DFT results

[hybrid DFT (HSE06)] HfHgCuNaSSe3 (P1): formation energy from the elements = -0.86 eV/atom
[DFT (LDA)] GaAuHf (P-6m2) (remark: doubtful: the cell's symmetry or starting geometry may have kept it from a lower structure): formation energy from the elements = -0.60 eV/atom
[MACE-MPA-0 (machine-learned potential)] TaV2C (P63/mmc): formation energy from the elements = -0.38 eV/atom
[r2SCAN+rVV10] NbRu2Al (Fm-3m): formation energy from the elements = -0.75 eV/atom
[hybrid DFT (HSE06)] Ag3PtTa2 (R-3m): formation energy from the elements = 0.49 eV/atom
[DFT (LDA)] Zn3CuMgO5 (Imm2): formation energy from the elements = -1.68 eV/atom
[AM05] PdPtGe4 (P4/mmm): formation energy from the elements = -0.31 eV/atom
[DFT (r2SCAN)] Cu3Ni (Pmmm): formation energy from the elements = 0.03 eV/atom
[DFT (r2SCAN)] Ba2H2O2ClBr (P3m1): formation energy from the elements = -2.29 eV/atom
[DFT (LDA)] Na2TeO4 (I4/mmm): formation energy from the elements = -1.64 eV/atom [measured: Na2TeO4 (phase not stated): formation enthalpy -1270.7 kJ/mol (298 K)]
[r2SCAN+D3(BJ)] ThNa2Br5Cl (Cm): formation energy from the elements = -2.13 eV/atom
[WC] Tl3La3S3Te2Se (Cm) (remark: doubtful: it includes the strain energy of another functional's geometry): formation energy from the elements = -1.33 eV/atom
[DFT (PBEsol)] Zr2Se (P63/mmc): formation energy from the elements = -0.93 eV/atom
[PET-OMAD-S (machine-learned potential)] Ga2PAs (Pmn21): formation energy from the elements = -0.35 eV/atom
[optPBE-vdW] RuHf3 (Immm): formation energy from the elements = -0.35 eV/atom
[BEEF-vdW] ZnIrY (Cmcm): formation energy from the elements = -0.69 eV/atom